Br-adsorbed Mo(211) (θ = 16.5 Br/nm², initially adsorbate-free surface), A = 0.97 nm² per surface cell by r²SCAN+rVV10 (remark: a rebuilt layer, which a real surface needn't reach; from a provisional projection; r2SCAN+rVV10's magnetism here may be an artefact) → ICOHP_avg,before of retained Mo–Mo back bonds for surface Mo that ends up bonded to 2 added Br -2.25 eV, ⟨ICOHP⟩ of intact Mo–Mo backbonds, after modification, surface Mo with 2 added Br -2.23 eV